Calculations on orthorhombic SnTiPb₂O₆ (Pmm2, No. 25) ((001) in-plane biaxial strain of +1.5%) with DFT-PBEsol yield an electron effective mass m* of 0.55 m0.
Calculations on trigonal Al₃NPAs (P3m1, No. 156) (at the lattice parameters of Ga₃NPAs) with DFT-PBE yield an average nearest-neighbor distance of 2.195 Å and a mean distance between the Al site and its first-shell neighbors of 2.290 Å.
Calculations on rhombohedral SnGe₄STe₄ (R3m, No. 160) (under biaxial strain of +1.5% in the (112̄0) plane, other dimensions fixed) with DFT-PBE (remark: doubtful) yield a hole eff. mass (directional harmonic avg.) of 0.225 m0.
Calculations on a sheet of WTe₂ with DFT-PBE yield an ionization energy of 4.71 eV.